DFT results

WC run on HgGeO3 [R-3c] finished: computed bandgap energy = 0.00 eV
vdW-DF3-opt2 run on Ba3GaO4F [I4/mcm] finished: harmonic average of the effective mass of holes over crystal directions = 2.711 mₑ
TM run on monoclinic ordered Hf0.5Zr0.5TiN [Pm] finished: D(E) averaged from about 0.2 eV below to about 0.2 eV above E_F = 0.463 states/eV per atom
PBEsol run on hexagonal tricobalt nitride [P-6m2] finished: net magnetization = 0.90 μB/atom
PBEsol run on orthorhombic Li2GeSe2Te [Imm2], (001) in-plane biaxial strain of +3%, no out-of-plane cell relaxation (remark: doubtful) finished: relative permittivity ε_r (electronic contribution, averaged over directions) = 6.763, long-wavelength index of refraction (isotropic average) = 2.601
SevenNet-l3i5 (machine-learned potential) run on rhombohedral CaMgSe2 [R-3m] finished: G_H = 28.58 GPa, Young's modulus (Voigt–Reuss–Hill average) = 72.86 GPa, elastic stiffness coefficient c11 = 89.90 GPa, elastic stiffness coefficient c12 = 35.54 GPa, elastic stiffness coefficient c13 = 34.16 GPa, elastic stiffness coefficient c33 = 98.11 GPa
PBEsol run on triclinic Cd2Hg4Se3S3 [P1] finished: E_f = -0.33 eV per atom
PBEsol run on rhombohedral HgSnAsSb [R3m] finished: bulk elastic modulus = 45 GPa
PET-OMat-S (machine-learned potential) run on tetragonal MgV2Rh3 [P4/mmm] finished: elastic stiffness coefficient c44 = 87.17 GPa, Poisson's ratio ν_H in the Hill approximation = 0.299, longitudinal acoustic velocity (polycrystalline average) = 5.411 km/s, transverse elastic wave velocity in the polycrystal = 2.896 km/s, Debye characteristic temperature from elastic data = 396.5 K
r2SCAN run on tetragonal TiIrRuSn [I-4m2] finished: lowest zone-center optical phonon frequency (negative if imaginary) = 130.3 cm-1
r2SCAN run on rhombohedral Cd6ZnS7 [R3m] finished: average electron effective mass = 0.16 mₑ
r2SCAN run on cubic YScAg2 [Fm-3m] finished: E_f = -0.30 eV per atom